First-principles data

The neutral point defect Hᵢ in MgCd₄SeTe₄ (Cm, No. 8) (30-atom simulation cell) was studied in r2SCAN (remark: doubtful: the moment doesn't fit the electron count, so bands are partly filled on this k-mesh), where its net spin moment of the cell equals 0.889 μB and its largest spin moment on one atom equals 0.096 μB.
Within N12, the point defect As_Po (6-fold site) in RaPo₃ (P4/mbm, No. 127) (1/24 substitution) (remark: doubtful) is found to have a net spin moment of the cell of 0.242 μB and a largest spin moment on one atom of 0.038 μB.
Within PBEsol, the point defect Y_Sc in pyrochlore Sc₂Mn₂O₇ (1/8 substitution) is found to have a net spin moment of the cell of 24 μB and a largest spin moment on one atom of 2.556 μB.
The neutral point defect Cuᵢ in LiRaFeF₆ (P312, No. 149) (27-atom simulation cell) was studied in r2SCAN+rVV10, where its net spin moment of the cell equals 14 μB and its largest spin moment on one atom equals 4.091 μB.
Within LDA, the point defect Ta_Cu in 2H-CuAlO₂ (P6₃/mmc, No. 194) (Ta doping level: 12.5%) (remark: doubtful: the moment doesn't fit the electron count, so bands are partly filled on this k-mesh) is found to have a net spin moment of the cell of 1.078 μB and a largest spin moment on one atom of 0.441 μB.
The point defect Zr_Ti in TiClI₂ (Ama2, No. 40) (1/8 substitution) was studied in r2SCAN+rVV10, where its net spin moment of the cell equals 6 μB.
The neutral point defect Nb_Y in YNbO₄ (P2/c, No. 13) (24-atom simulation cell) was studied in MVS, where its net spin moment of the cell equals 1.997 μB and its largest spin moment on one atom equals 0.821 μB.
The point defect P_O in rhombohedral LaGaO₃ (R-3c, No. 167) (P doping level: 4.17%) was studied in r2SCAN, where its net spin moment of the cell equals 1 μB and its largest spin moment on one atom equals 0.356 μB.
The neutral point defect V_O (site 2 of 3) in KTaO₃ (Cmmm, No. 65) (40-atom simulation cell) was studied in LDA (remark: doubtful: the moment doesn't fit the electron count, so bands are partly filled on this k-mesh), where its net spin moment of the cell equals 1.08 μB and its largest spin moment on one atom equals 0.122 μB.
The neutral point defect V_Ta in HfTaFe₄ (F-43m, No. 216) (24-atom simulation cell) was studied in rSCAN (remark: doubtful), where its net spin moment of the cell equals 29.13 μB.
The neutral point defect Hᵢ in AcHgO₆I (P312, No. 149) (27-atom simulation cell) was studied in PBEsol, where its net spin moment of the cell equals 0.991 μB and its largest spin moment on one atom equals 0.228 μB.
The neutral point defect V_Zn (next to 3 S and 1 Te) in Mg₂Zn₄S₅Te (P3, No. 143) (36-atom simulation cell) was studied in PBEsol (remark: doubtful: the moment doesn't fit the electron count, so bands are partly filled on this k-mesh), where its net spin moment of the cell equals 1.871 μB and its largest spin moment on one atom equals 0.284 μB.
The point defect Ba_Rb (4-fold site) in Rb₂PdO₂ (Cmc2₁, No. 36) (1/12 substitution) was studied in MGGAC, where its net spin moment of the cell equals 1.002 μB and its largest spin moment on one atom equals 0.407 μB.
Within r2SCAN, the neutral point defect V_Al (4-fold site) in GaAlS₃ (P1, No. 1) (30-atom simulation cell) is found to have a net spin moment of the cell of 0.999 μB and a largest spin moment on one atom of 0.375 μB.
Within PBEsol, the point defect Sc_Sr (site 2 of 2) in NaSr₂TlCl₆ (R3, No. 146) (1/8 substitution) is found to have a net spin moment of the cell of 1 μB and a largest spin moment on one atom of 0.621 μB.
The point defect Sn_Al (site 1 of 2) in InGaAl₂S₆ (R3, No. 146) (1/6 substitution) was studied in r2SCAN (remark: doubtful: the moment doesn't fit the electron count, so bands are partly filled on this k-mesh), where its net spin moment of the cell equals 0.875 μB and its largest spin moment on one atom equals 0.203 μB.
Within r2SCAN+D3(BJ)-ATM, a neutral Br vacancy (site 2 of 2) in K2ScTlBr6 (R3) (30-atom cell) is found to have a net spin moment of the cell of 1 μB and a largest spin moment on one atom of 0.446 μB.
Pt substituting for Cu in Ag3CuCo2Sn2 (R-3m) (1 in 4) was studied in r2SCAN (remark: doubtful), where its net spin moment of the cell equals 10.12 μB.
Within rVV10, the neutral point defect Mo_Se (site 2 of 2) in W₃MoS₄Se₂Te₂ (P3m1, No. 156) (36-atom simulation cell) (remark: doubtful: the moment doesn't fit the electron count, so bands are partly filled on this k-mesh) is found to have a net spin moment of the cell of 1.827 μB and a largest spin moment on one atom of 1.238 μB.
The point defect In_Sn in KSnH (P-1, No. 2) (1/12 substitution) was studied in LDA (remark: doubtful), where its net spin moment of the cell equals 0.001 μB and its largest spin moment on one atom equals 0.000 μB.
Within PBEsol+D3(BJ), the neutral point defect V_Cl in SrClBr (P4/nmm, No. 129) (24-atom simulation cell) is found to have a net spin moment of the cell of 0.999 μB and a largest spin moment on one atom of 0.027 μB.
Within LDA, the point defect Na_Ca in alpha-PbO2-type CaCl₂ (1/8 substitution) is found to have a net spin moment of the cell of 0.903 μB and a largest spin moment on one atom of 0.120 μB.
A neutral S vacancy in NiAlS2 (I-42d) (32-atom cell) was studied in HSE06, where its net spin moment of the cell equals 8 μB and its largest spin moment on one atom equals 1.276 μB.
Sb substituting for Pt in Sr3CuPtO6 (C2/c) (1 in 4) was studied in r2SCAN+rVV10 (remark: not the ground state), where its net spin moment of the cell equals 3 μB and its largest spin moment on one atom equals 0.577 μB.